Calculated properties

With DFT-HSE06, we obtain for Si on Zr's site next to Ti on Zr's site in monoclinic ZrO2 (P21/c) (charge +1, spin 1/2, about C1 symmetry, nucleus: Zr with 7 O at 2.04 to 2.27 Å, 2.24 Å from the atom with the most spin) (remark: a lower, rearranged state exists) a ⁹¹Zr nuclear quadrupole coupling constant (NQCC) of 19.9 MHz, a nuclear quadrupole coupling asymmetry η of 0.76, a Voronoi spin population of the atom of -0.004 electrons, a s-projected spin magnetization within the atom's PAW sphere of -0.001 electrons and a d-orbital spin population in the atom's PAW sphere of -0.003 electrons. With DD-PBE0 on HSE06 geometries, we obtain for Hf-site W complexed with a vacant Hf site (W<sub>Hf</sub>–Va<sub>Hf</sub>) in hafnium zirconate (Pc) (polar orthorhombic phase, Hf and Zr in alternate (001) planes, charge -3, spin 1/2, about C1 symmetry, nucleus: Zr with 7 O at 2.03 to 2.26 Å, 3.42 Å from the atom with the most spin) (remark: not checked against measurements; the sign means little, as η is near 1) a ⁹¹Zr nuclear quadrupole coupling constant (NQCC) of -22.6 MHz.